* (001) monoclinic InNbO4 surface, 5.1 Å film: HSE03 calculated bandgap energy 3.85 eV
* Mg2SnSiN4 in #6: DFT-r2SCAN calculated bandgap energy 0.64 eV
* sinoite (Si2N2O): DFT-HSE06 calculated bandgap energy 6.71 eV
* (110) cubic BN surface, 7.6 Å film: DFT-HSE06 calculated bandgap energy 3.88 eV; vs experimental value: bulk BN (cubic, F-43m): band gap = 6.36 eV